{"compound": "CHC on NiSi(111) with mixed Ni/Si termination", "system": "simulation cell of 1.16 nm² in the surface plane", "method": "r2SCAN+rVV10//rev-vdW-DF2", "remark": "not checked against measurements; the surface itself rearranges; at best metastable in rev-vdW-DF2", "average formation energy per adsorbate at a coverage of 8.6 nm⁻², relative to gas-phase CH4 and H2 [eV]": 3.77}
{"compound": "Ti(NH2)Br3 adsorbed on TiN(100) exposing both N and Ti atoms", "method": "rev-vdW-DF2", "d_N–H of the adsorbed species [Å]": 1.02}